DFT results

rev-vdW-DF2 run on iodine-assisted abstraction NH3* + I* → NH2* + HI* on Mo(110) precovered with 6.2 I per nm², cell cross-section 1.12 nm^2 (remark: the barrier may be too high, as the path starts above the reactants' lowest state) finished: transition-state N–H bond length for the bond being broken = 1.49 Å, transition-state H–I distance for the bond being formed = 1.81 Å, magnitude of the imaginary vibrational wavenumber at the saddle point, slab kept rigid = 678 cm^-1, net charge on the adsorbate at the saddle point (Bader partitioning) = -0.58 e, change in forward activation energy on including zero-point energy = -0.19 eV